First-principles data

- W3MoSe8 (Pmm2): rev-vdW-DF2 lattice parameter a 3.303 Å, b lattice parameter 13.07 Å, c 5.721 Å
- ordered Mg0.5Zn0.5O (P3m1, #156), nitrogen substitutional on oxygen (N_O) (next to 3 Mg and 1 Zn), under +0.8% of biaxial strain in the (0001) plane, 5.56% N: DFT (PBE) lattice parameter a 3.326 Å, c 5.157 Å, doped-site bond distance d_avg, averaged over the 4 nearest neighbours 2.031 Å, volume change per atom -0.133 %